Formula, Symmetry, System, Theory, Remark, ²⁷Al isotropic hyperfine coupling constant [MHz], ²⁷Al anisotropic hyperfine constant b (A∥ = a + 2b) [MHz]
wurtzite aluminium nitride, P63mc, "Si–Ti defect pair (SiAl–TiAl), charge -1, spin 3/2, about C1 symmetry, nucleus: Al with 4 N at 1.85 to 1.91 Å, 5.24 Å from the atom with the most spin", PBEsol on HSE06 geometries, the isotropic part lacks core polarization, 20.6, 0.73